Simulation summary

## HfZrO₄ (HZO) in No. 7, hafnium–oxygen divacancy (V_Hf–V_O), polar orthorhombic phase, Hf and Zr in alternate (001) planes, charge -3, spin 1/2, on the O site with 2 Hf and 1 Zr at a mean 2.11 Å, about C1 symmetry, nucleus: Zr with 6 O at 2.02 to 2.28 Å, with the most spin
DD-PBE0 on HSE06 geometries results
remark: not checked against measurements
C_Q(⁹¹Zr): -58.4 MHz

## monoclinic ZrO2 in P21/c, Mg on Zr's site, charge -1, spin 1/2, about C1 symmetry, nucleus: Zr with 7 O at 2.05 to 2.25 Å, 2.25 Å from the atom with the most spin
DD-PBE0 on HSE06 geometries results
remark: this charge is never the stable one
C_Q(⁹¹Zr): -28.8 MHz
net unpaired spin inside the atomic Voronoi polyhedron: -0.013 electrons